Simulation summary

According to DFT (r2SCAN), the (100) facet of monoclinic Zn16Ca7SiSb16 in C2/m has a surface energy σ of 0.33 J/m2. At the DFT (r2SCAN) level, the (10-3) facet of monoclinic CaSrSiO4 in P2_1/c shows a surface energy σ of 0.94 J/m2. At the DFT (r2SCAN) level, the (110) facet of cubic HfAl4CSe6 in F-43m shows a surface energy σ of 0.57 J/m2. At the DFT (PBEsol) level, the (20-3) facet of monoclinic Zr3Sc7K3Se15 in Cm shows a surface energy σ of 0.44 J/m2. According to DFT (PBEsol), the (0001) facet of hexagonal CuTi3C2 in P6_3/mmc has a surface energy σ of 1.60 J/m2. At the DFT (PBEsol) level, the (103) facet of monoclinic Hf2NbMo2C4H in C2/m shows a surface energy σ of 1.84 J/m2. According to DFT (r2SCAN), the (120) facet of orthorhombic NiFeNb2Si2 in Pmc2_1 has a surface energy σ of 2.59 J/m2. According to DFT (r2SCAN), the (100) surface of Cs3NaCu2Te2S in Cmcm has a surface energy σ of 0.18 J/m2. According to DFT (r2SCAN), the (221) facet of tetragonal ordered AcGa0.5Al0.5O3 in P4/mmm has a surface energy σ of 1.56 J/m2. According to DFT (r2SCAN), the (0001) facet of rhombohedral Hf27Li9N32 in R-3m has a surface energy σ of 0.40 J/m2. According to r2SCAN+rVV10, the (110) facet of tetragonal In2CuAgTe4 in I-42m (remark: may be polar) has a surface energy σ of 0.54 J/m2. According to r2SCAN+rVV10, the (012) facet of orthorhombic CdSiAsP in I2_12_12_1 has a surface energy σ of 0.87 J/m2. At the DFT (r2SCAN) level, the (130) facet of tetragonal SnBe3Cd16S20 in I-4 shows a surface energy σ of 0.40 J/m2. At the DFT (r2SCAN) level, the (100) surface of Ti5Al11 in C2/m shows a surface energy σ of 1.40 J/m2. At the DFT (r2SCAN) level, the (130) facet of orthorhombic PtMg6O8 in Cmcm shows a surface energy σ of 1.49 J/m2. At the DFT (r2SCAN) level, the (01-12) facet of rhombohedral KTiO4H3 in R-3c shows a surface energy σ of 0.26 J/m2. At the DFT (r2SCAN) level, the (001) facet of tetragonal Al5Rh3NiO in P-4m2 (NSP calculation) shows a surface energy σ of 0.65 J/m2. At the r2SCAN+rVV10 level, the (010) surface of ZnGaSbTe in Pmn21 shows a surface energy σ of 0.42 J/m2. According to DFT (r2SCAN), the (001) surface of Nb2Si3Te in P4mm has a surface energy σ of 0.74 J/m2. According to DFT (r2SCAN), the (310) facet of cubic Sc2MgO4 in Fd-3m has a surface energy σ of 1.60 J/m2. According to DFT (r2SCAN), the (130) facet of orthorhombic IrY2LaN in Cmcm has a surface energy σ of 0.90 J/m2. At the r2SCAN+rVV10 level, the (401) facet of monoclinic Be3CdS4 in P2_1 shows a surface energy σ of 0.68 J/m2. At the DFT (r2SCAN) level, the (31-1) facet of monoclinic FeCrTa2C3 in Cm shows a surface energy σ of 1.84 J/m2. At the DFT (r2SCAN) level, the (001) facet of triclinic Hf12O23 in P1 shows a surface energy σ of 1.10 J/m2. According to DFT (r2SCAN), the (130) surface of BaCuScSe3 in Cmcm has a surface energy σ of 0.40 J/m2. At the DFT (r2SCAN) level, the (102) facet of tetragonal MnSi2 in P4/mmm shows a surface energy σ of 1.80 J/m2. At the r2SCAN+rVV10 level, the (10-1) facet of triclinic Ga5Zn4CsSe12 in P1 shows a surface energy σ of 0.58 J/m2. According to r2SCAN+rVV10, the (110) facet of tetragonal SnHg2S4 in I-4 (remark: perhaps lowered by a distortion) has a surface energy σ of 0.47 J/m2. According to r2SCAN+rVV10, the (001) surface of LiInSe2 in P-4m2 has a surface energy σ of 0.49 J/m2. At the DFT (r2SCAN) level, the (111) facet of cubic In4GeS4 in Pa-3 (remark: may be polar) shows a surface energy σ of 0.65 J/m2. According to r2SCAN+rVV10, the (101) facet of orthorhombic In2CaSe4 in Pnma (remark: perhaps lowered by a distortion) has a surface energy σ of 0.66 J/m2. According to DFT (r2SCAN), the (310) surface of Zr3TaN2 in Cmcm has a surface energy σ of 2.19 J/m2.